Within PBEsol ΔSCF on r²SCAN geometries, the Y-H pair (Y_{Zr}–H_{i}) in zircon (ZrSiO4) (charge 0, atom: Y with 8 O at 2.20 to 2.52 Å, part of the defect) (remark: such values missed their lab check, which had only other elements) is found to have a ΔEB(Y 3d) relative to Y_Zr (q = -1) of 0.46 eV.